Simulation summary

compound & space group & theory & result & experiment \\
\hline
PuGd2O6 & Immm & r2SCAN meta-GGA & μ_0M_s 1.61 T & - \\
GaRhCoY2 & Imm2 & r2SCAN meta-GGA & μ_0M_s 0.13 T; spin polarisation at the Fermi level 11 % & - \\
MgFe4(PO4)4 & Pm & r²SCAN+U & μ_0M_s 0.081 T & - \\
TlNiS2O8 & C2/m & r²SCAN+U & μ_0M_s 0.069 T; spin polarisation at the Fermi level 99 % & - \\
K2NpP2O8 & P-3 & r²SCAN+U & μ_0M_s 0.16 T & - \\
Pu3Rb5O12 & P-62m & r²SCAN+U & μ_0M_s 0.15 T; spin polarisation at the Fermi level 100 % & - \\
Al2CuCl8 & P21/c & r²SCAN+rVV10 & μ_0M_s 0.042 T & - \\
Np3GaNa4S8 & R-3m & r2SCAN meta-GGA & μ_0M_s 0.37 T; spin polarisation at the Fermi level 75 % & - \\
Ba2La2Sb2O & I4/mmm & r²SCAN+rVV10 & μ_0M_s 0.024 T; spin polarisation at the Fermi level -7 % & - \\
CoFe2 & Cmmm & r2SCAN meta-GGA & μ_0M_s 2.46 T; spin polarisation at the Fermi level -32 % & CoFe2 (phase not stated): saturation magnetisation = 2.43 T (298 K, saturation induction, approximate composition) \\
AgCa2BaF8 & P-1 & r2SCAN meta-GGA & μ_0M_s 0.064 T & - \\
PaI2Br2 & Pbam & r²SCAN+rVV10 & μ_0M_s 0.059 T & - \\
Nb2PbF11 & Ibam & r2SCAN meta-GGA & μ_0M_s 0.053 T; spin polarisation at the Fermi level 100 % & - \\
Np2ScBa3O9 & Cm & r2SCAN meta-GGA & μ_0M_s 0.049 T & - \\
LiCdF4 & P-1 & r2SCAN meta-GGA & μ_0M_s 0.16 T & - \\
CrNiAg2F7 weberite & - & r²SCAN+U & μ_0M_s 0.081 T & - \\
MgCuBa2Sb2F14 & P-1 & r²SCAN+U & μ_0M_s 0.038 T & - \\
CuPd5 & C2/m & r2SCAN meta-GGA & μ_0M_s 0.18 T; spin polarisation at the Fermi level -45 % & - \\
V2NbSe4S2 & P3m1 & r²SCAN+rVV10 & μ_0M_s 0.051 T; spin polarisation at the Fermi level -70 % & - \\
Pd5Ni4 & I4/mmm & r2SCAN meta-GGA & μ_0M_s 0.48 T; spin polarisation at the Fermi level -39 % & - \\
TaWSe4 & P-6m2 & r²SCAN+rVV10 & μ_0M_s 0.063 T; spin polarisation at the Fermi level -31 % & - \\
VFeSe2 & P-4m2 & r²SCAN+rVV10 & μ_0M_s 0.14 T; spin polarisation at the Fermi level -100 % & - \\
Fe5Pt6Ga & Immm & r2SCAN meta-GGA & μ_0M_s 1.26 T; spin polarisation at the Fermi level -52 % & - \\
Au2Am(SO4)4 & C2/m & r2SCAN meta-GGA & μ_0M_s 0.25 T & - \\
Rh3K8O8 & C2/m & r2SCAN meta-GGA & μ_0M_s 0.030 T; spin polarisation at the Fermi level 100 % & - \\
Sn4Ni15Mn & P4/mmm & r2SCAN meta-GGA & μ_0M_s 0.33 T; spin polarisation at the Fermi level -48 % & - \\
Al4Ga4Fe4Sc & I4/mmm & r2SCAN meta-GGA & μ_0M_s 0.46 T; spin polarisation at the Fermi level -31 % & - \\
Nb3CrMn2 & P4/mmm & r2SCAN meta-GGA & μ_0M_s 0.10 T; spin polarisation at the Fermi level -27 % & - \\
TcAg3I2F6 & P-1 & r2SCAN meta-GGA & μ_0M_s 0.10 T; spin polarisation at the Fermi level 75 % & - \\
SnPt6Cr & P4/mmm & r2SCAN meta-GGA & μ_0M_s 0.30 T; spin polarisation at the Fermi level 48 % & - \\
AuBa4 & I41/amd & r2SCAN meta-GGA & μ_0M_s 0.022 T; spin polarisation at the Fermi level -17 % & - \\
Fe2NiB2 & P4/mbm & r2SCAN meta-GGA & μ_0M_s 1.34 T; spin polarisation at the Fermi level -25 % & - \\